Calculations on ordered In0.5Ga0.5P0.75As0.25 (Cmm2) with r2SCAN yield a Hill-averaged shear modulus GH of 41.55 GPa, an isotropic Young's modulus in the Voigt–Reuss–Hill (VRH) scheme of 104.9 GPa, a polycrystalline Poisson's ratio ν (Hill average) of 0.262, an empirically predicted hardness HV of 6.274 GPa, a longitudinal wave speed cL in a polycrystal of 5.214 km/s and a vt (polycrystal) of 2.961 km/s.